a single Bi adatom on Rh(111) by DFT (PBEsol) → shortest distance to an Rh atom at the transition state of the lowest-barrier hop 2.59 Å, hTS of the easiest hop (zero at the clean surface's outermost atom) 2.16 Å, net Bader charge at the saddle point of the lowest-energy hopping path 0.47 e, unsigned Hirshfeld spin moment of the adatom in the transition state for the easiest hop 0.00 μB